DFT results

According to DFT (PBEsol), antipolar Pbca-ZrO2 with 6.25% of the host cations replaced by lanthanum and 6.25% by niobium (on a (001) polar-phase template at +2% epitaxial strain, in its own energetically favored orientation, one Zr28La2Nb2O64 quasirandom configuration) (remark: not checked against measurements) has a shortest cell edge in the pseudocubic setting of 4.970 Å, a second-longest pseudocubic lattice parameter of 5.188 Å and a pseudocubic long-axis length of 5.383 Å.